Computed values

Q: What does HSE06 give for Sc₂ZrTiAg₈ (space group I4/mmm)?
A: The V/N is 18.5 Å^3/atom.

Task: estimate the PET-OMAD-S (machine-learned potential) result for CaHfTiPt2 (space group I-4m2).
Answer: V/N 21.0 Å^3/atom

Q: What does r²SCAN+D3(BJ) give for Li3SbS4 (space group I-42m)?
A: The V/N is 21.3 Å^3/atom.

Task: estimate the HSE06 result for Cu₂InAlSe₄ (space group I4̄) (+1.5% biaxial strain in the (001) plane).
Answer: V/N 23.6 Å^3/atom

Task: estimate the r²SCAN result for ZrRhSb (space group F4̄3m) (+0.5% biaxial strain in the (110) plane).
Answer: V/N 20.9 Å^3/atom

Q: What does WC give for CdHg3Se3Te (space group Cm)?
A: The V/N is 31.0 Å^3/atom.

Q: What does LDA give for tricopper silicide (space group P6₃/mmc)?
A: The V/N is 11.3 Å^3/atom.

Q: What does PBEsol give for ordered Cd₀.₆Hg₀.₄Te (space group R3m)?
A: The V/N is 34.3 Å^3/atom.